DFT results

SiH2I2 adsorbed on fluorinated monoclinic ZrO2(-111), with 18.0 F per nm² (coverage 0.75 per nm², intact) was studied in HSE06-D3//r2SCAN+rVV10 (remark: not checked against measurements; the surface is metastable, as it has a lower form), where its adsorption energy (negative if bound) equals -0.77 eV. Within B2GP-PLYP-D3(BJ)//ωB97X-D3(BJ), the gas-phase dissociative electron attachment e⁻ + Rh(allyl)(CO)3 → Rh(CO)3⁻ + allyl (remark: not checked against measurements) is found to have a thermochemical threshold energy at 0 K of -0.05 eV.